DFT results

At the HSE06 level, Hf$_{2}$GeTiO$_{8}$ (Cmm2) (at the lattice parameters of Hf$_{2}$ZrTiO$_{8}$) shows a calculated lowest direct band-gap energy E$_{dir}$ of 3.589 eV.

At the PBEsol level, Rb2TeO4 (I4/mmm) (remark: without LO-TO splitting) shows an ω$_{max}$(Γ) of 698 cm^-1.

According to PBEsol, intermetallic ZnPtPd$_{2}$ (P4/mmm) has a bulk resistivity at room temperature of 12.6 μΩ·cm.

At the r2SCAN+D3(BJ) level, 1T-zirconium ditelluride (+3% axial strain in the [1-100] direction) shows a lowest zone-centre optic mode frequency (negative when imaginary) of 103.9 cm^-1.